rhombohedral MgGa2HfO6 [R3], +1.2% uniaxial deformation along [11-20] by PBEsol => E_strain 1.031 meV per atom, axial stress under uniaxial loading (tensile positive) 2.640 GPa
cubic magnesium peroxide, -1.5% (001) biaxial strain by GAM => E_strain 4.091 meV per atom, average of the two in-plane principal stresses (tension taken as positive) -4.212 GPa
FrRb2TaO4 [I-42m], -2% biaxial strain in the (001) plane by r²SCAN => E_strain 2.337 meV per atom, average of the two in-plane principal stresses (tension taken as positive) -0.706 GPa
cubic ZrAuGa [F-43m], -0.75% uniaxial deformation along [001] by r2SCAN+rVV10 => E_strain 0.382 meV per atom, axial stress under uniaxial loading (tensile positive) -0.795 GPa
orthorhombic HfMoGe [Pnma], +3% (100) biaxial strain by SevenNet-l3i5 (machine-learned potential) => E_strain 16.17 meV per atom, average of the two in-plane principal stresses (tension taken as positive) 4.948 GPa
tetragonal InGaAsP [P-4m2], +0.75% uniaxial deformation along [001] by GFN1-xTB (tight binding) => E_strain 0.217 meV per atom, axial stress under uniaxial loading (tensile positive) 0.385 GPa
trigonal AlPbO3 [P-31m], -1% uniaxial deformation along [11-20] by r²SCAN => E_strain 0.820 meV per atom, axial stress under uniaxial loading (tensile positive) -1.750 GPa
1T-hafnium disulfide, +1.5% biaxial strain parallel to (0001), zero out-of-plane strain by rev-vdW-DF2 => E_strain 4.810 meV per atom, average of the two in-plane principal stresses (tension taken as positive) 2.426 GPa